| Formula | Symmetry | Case | Theory | Result |
|---|---|---|---|---|
| CuBSeS (221) surface | No. 9 | top layer Se, then CuB2SeS, from the bulk band edges | HSE | conduction band minimum below the vacuum level 3.31 eV |
| C21H13CdNO4 | P-1 | (1-10) surface, ending in O (out of O2H) over 2 H, CH, OH (out of O2H) and H, from the bulk band edges | HSE | ionization energy 6.82 eV |